With r2SCAN, we obtain for lutetium indium oxide (LuIn$_{3}$O$_{6}$) [R-3] a formation energy from the elements of -2.3 eV/atom.
With r2SCAN, we obtain for lithium cobalt boride (LiCo$_{3}$B$_{2}$) [P6/mmm] a formation energy from the elements of -0.1 eV/atom.